Within PBEsol, monoclinic ordered Mg0.5Zn0.5S (Cm) is found to have a static permittivity of 7.8.